Computed values

With hybrid DFT (HSE06), we obtain for SrSn₂As₂ in R3̄m an isolated monolayer bandgap (HSE06) of 1.44 eV. Calculations on ordered Ge₀.₅Si₀.₅Se₂ in P4̄2m (orbitals: Ge Se Si) with the single-layer tool (HSE06, on r2SCAN+rVV10's structure) yield an isolated monolayer bandgap (HSE06) of 1.36 eV. Calculations on NbMoTe₃I in Pmmn with the single-layer tool (HSE06, on r2SCAN+rVV10's structure) yield an isolated monolayer bandgap (HSE06) of 1.44 eV. Calculations on Ca4Ag4Bi4Ge4(OH)3Se14Cl in P21/m with the single-layer tool (HSE06, on r2SCAN+rVV10's structure) yield an isolated monolayer bandgap (HSE06) of 1.13 eV. With hybrid DFT (HSE06), we obtain for CuZnGa₂Al(NH₃)Se₅S in Pmn2₁ an isolated monolayer bandgap (HSE06) of 0.96 eV.